Computed values

CuMg2IrO6 (P21/c) by r²SCAN -> volume per atom 10.3 Å^3/atom
Pd3Te (I-4) by r²SCAN -> volume per atom 17.4 Å^3/atom
Ca3V2O8 (Cmce) by r²SCAN0 -> volume per atom 13.8 Å^3/atom
BaPd2In2 (P21/m) by r²SCAN+rVV10 -> volume per atom 24.4 Å^3/atom